BEEF-vdW + harmonic transition-state theory on rescaled rev-vdW-DF2 geometries and vibrations predicts that inward transport of nitrogen atoms at the (110)-oriented copper surface (1.8 N atoms/nm², from its most stable site on the surface to that up to 2.15 Å deep) (remark: the same calculation in rev-vdW-DF2 missed its lab check) has a lg(k/s⁻¹) at 200 °C of 6.7, a lg(k/s⁻¹) at 300 °C of 7.8 and a lg(k/s⁻¹) at 400 °C of 8.5.